Calculated properties

Formula; Space group; Case; Theory; Remark; Result
Li₂PdBr₆; P-31m; neutral antisite lithium on the bromine sublattice, 27-site supercell; HSE06+D3(BJ); doubtful; calculated largest E_g near the Fermi energy 1.206 eV
Mn₃Cr₃Fe₅Si₅; R3m; -; PBEsol; doubtful: the average over energy may be far from the value at the Fermi level itself, and can even change the other way; electronic density of states near the Fermi level (within about 0.4 eV) 0.785 states/eV per atom
Ba₃MgGe₂; Ibam; (100) face, t_film = 11.5 Å; LDA; -; work function φ 2.89 eV
Cu₃AgCd₂Sn₂Se₈; C2; -; B1WC; -; calculated bandgap 0.55 eV
NaAgO; Cmme; cobalt dopant on a silver site, sublattice concentration 1/8; PBEsol; -; energy of substitution 0.24 eV
Mg₂AuGa₂; C2/m; copper dopant on a gold site, sublattice concentration 1/6; PBEsol; -; electronic density of states near the Fermi level (within about 0.4 eV) 0.304 states/eV per atom
Heusler TiFe₂Sn; Fm-3m; -; B1WC; -; calculated bandgap 1.35 eV
LiNbO3-type LiUO₃; -; lead dopant on a lithium site, sublattice concentration 1/8; vdW-DF2; -; "net μ_spin per cell 9 Bohr magnetons; highest spin moment of any atom 1.190 Bohr magnetons"
MnHgSe₂; R-3m; (11-20) face, t_film = 5.0 Å; HSE06; -; net spin moment 0.75 μ_B/atom
Zn2NBr; Pna21; C substituting for N, 1 in 8; r²SCAN; -; "lattice parameter a 6.261 angstrom; lattice parameter b 7.512 angstrom; c-axis length 6.172 angstrom; ⟨d⟩ from the doped site to its 4 NNs 1.944 angstrom; relative change in volume per atom 0.615 %"
Cd₃AsCl₂Br; Pm; -; r²SCAN; -; "lattice parameter a 7.045 angstrom; lattice parameter b 4.490 angstrom; c-axis length 7.426 angstrom"
Ti₄Zr₂Co₅Rh; I4/mmm; -; MACE-MPA-0 (machine-learned potential); -; "arithmetic mean of the Voigt and Reuss shear moduli 37.84 GPa; aggregate Young's modulus Y (VRH) 104.9 GPa; highest phonon frequency at q = 0 for the cell used in the calculation 273.7 cm-1; mixing enthalpy with respect to P4/mmm Ti₂ZrCo₃ and P4/mmm Ti₂ZrRh₃ 3.362 meV atom⁻¹; Poisson's ratio from the Hill-averaged bulk and shear moduli 0.386; polycrystalline longitudinal elastic wave velocity v_l 5.250 km s⁻¹"
Ti₂WRu; P4/mmm; palladium dopant on a ruthenium site, 10% Pd doping; PBEsol; -; electronic density of states near the Fermi level (within about 0.4 eV) 0.757 states/eV per atom
FrPbSb; C2/m; Te substituting for Sb, 1 in 12; PET-MAD-S 1.6 (machine-learned potential); -; energy of substitution -0.49 eV
TaAu5; Amm2; (010) surface, 4.2 Å film; PET-OMAD-S (machine-learned potential); -; γ_surf 1.46 J/m²
Hf₅In₃; Cmmm; neutral vacant hafnium site (site 2 of 3), 32-atom simulation cell, In-rich chemical potentials; PBEsol; -; E_f 1.66 eV
Pt₂Sn₃; R-3c; bismuth dopant on a tin site, sublattice concentration 1/18; rev-vdW-DF2; -; electronic density of states near the Fermi level (within about 0.4 eV) 0.413 states/eV per atom
CdSe; R3m; neutral interstitial lithium atom, 24-atom simulation cell, Se-rich chemical potentials; MACE-MPA-0+D3(BJ) (machine-learned potential); -; E_f -0.54 eV
Hf₃Se; Cmcm; -; PBEsol; -; bulk elastic modulus 132 GPa
V₂MoWO₁₀; P-4; -; WC; doubtful; highest spin moment of any atom 0.450 Bohr magnetons
RbNaMg₂P₂; P4mm; -; PBEsol; -; ΔE_f -0.60 eV per atom
Cr₃PtN; Pm-3m; tin dopant on a platinum site, 25% Sn doping; HSE06; "not the ground state; doubtful"; electronic density of states near the Fermi level (within about 0.4 eV) 0.584 states/eV per atom
ZrTi₂VSi₈; Amm2; neutral vacant silicon site (next to 8 Si, 2 Ti, 1 V and 1 Zr), vs. pure elements, 36 atoms/cell; PBEsol; -; E_f 1.02 eV
ZrRhAl₅; P4/mmm; neutral antisite rhodium on the zirconium sublattice, vs. pure elements, 28 atoms/cell; r2SCAN+SOC; -; E_f 1.15 eV